DFT results

HoRh(110)/Rb2O(110) junction, fit 2 by r²SCAN+rVV10 → shortest distance across 2.11 Å, interface dipole 3.22 eV
NbAu2(11-20)/MgO2H2(0001) junction, fit 2 by r²SCAN+rVV10 → shortest distance across 2.11 Å, interface dipole 3.78 eV
Ru(10-10)/Ba2PbO4(001) junction by r²SCAN+rVV10 → shortest distance across 1.92 Å, interface dipole 2.63 eV
P6/mmm TaB2(10-11) on Fm-3m CdF2(110) by r²SCAN+rVV10 → shortest distance across 2.04 Å, interface dipole 0.181 eV
Fm-3m Ag(100) on I-43m Ca4Al6O13(100) by r²SCAN+rVV10 → shortest distance across 2.32 Å, interface dipole 2.19 eV
Nb3Se4(11-20)/InGaO3(0001) junction by r²SCAN+rVV10 → shortest distance across 1.82 Å, interface dipole -0.106 eV
Zn(0001)/InF3(0001) junction by r²SCAN+rVV10 → shortest distance across 2.00 Å, interface dipole -1.44 eV
Cmce Ga(111) on Fd-3m C(110), fit 4 by r²SCAN+rVV10 → shortest distance across 2.02 Å
I4/mmm In(001) on Pnma YF3(010) by r²SCAN+rVV10 → shortest distance across 2.87 Å, interface dipole 0.166 eV
IrO2(101)/tetragonal GeO2(101) junction, fit 2 by r²SCAN+rVV10 → shortest distance across 1.89 Å, interface dipole -0.804 eV
ZnO(0001)A/cubic C(111) junction by r²SCAN+rVV10 → shortest distance across 1.35 Å
I41/amd YSi2(001) on F-43m ZnS(110) by r²SCAN+rVV10 → shortest distance across 2.27 Å, interface dipole -0.464 eV
CoGa(110)/CaO(100) junction by r²SCAN+rVV10 → shortest distance across 1.97 Å, interface dipole 1.88 eV
NiGe(101)/tetragonal GeO2(110) junction by r²SCAN+rVV10 → shortest distance across 1.92 Å, interface dipole -1.77 eV
Ti(0001)/Sc2O2S(0001) junction by r²SCAN+rVV10 → shortest distance across 1.94 Å, interface dipole 1.27 eV
YGe(001)/B6P(01-12) junction by r²SCAN+rVV10 → shortest distance across 2.09 Å, interface dipole -1.26 eV